Calculated properties

Crystal, Space group, System, Functional, Remark, Zr-91 spin-dipolar hyperfine constant A_dip (A∥ = A_iso + 2A_dip) [MHz]
HfZrO4, Pc, "Al on Hf's site next to Ta on Hf's site, polar orthorhombic phase, Hf and Zr in alternate (001) planes, charge +1, spin 1/2, about C1 symmetry, nucleus: Zr with 7 O at 2.01 to 2.37 Å, 2.37 Å from the atom with the most spin", PBEsol on HSE06 geometries, the isotropic part lacks core polarization, -0.61
monoclinic zirconium(IV) oxide, -, "La on the Zr site, charge +2, spin 3/2, about C1 symmetry, nucleus: Zr with 7 O at 2.01 to 2.35 Å, 7.51 Å from the atom with the most spin", DD-PBE0 on HSE06 geometries, "a lower, rearranged state exists; the isotropic part lacks core polarization", -0.44
ZrSiO4, I41/amd, "vacancy of O, charge +1, spin 1/2, about Cs symmetry, nucleus: Zr with 7 O at 2.08 to 2.23 Å, 3.13 Å from the atom with the most spin", DD-PBE0 on HSE06 geometries, this charge is never the stable one; the isotropic part lacks core polarization, -2.49
aluminium nitride, -, "complex formed by Mg on the Al site and Zr on the Al site, charge +1, spin 1/2, about Cs symmetry, nucleus: Zr with 5 N at 2.03 to 2.91 Å, part of the defect, 5.03 Å from the atom with the most spin", DD-PBE0 on HSE06 geometries, "rough, as it's sensitive to the k-mesh; the isotropic part lacks core polarization", -0.78
α-quartz silicon(IV) oxide, -, "complex formed by Zr on the Si site and Zr on the Si site, charge +1, spin 1/2, about C1 symmetry, nucleus: Zr with 4 O at 1.91 to 2.10 Å, part of the defect, 2.1 Å from the atom with the most spin", DD-PBE0 on HSE06 geometries, the isotropic part lacks core polarization, -4.30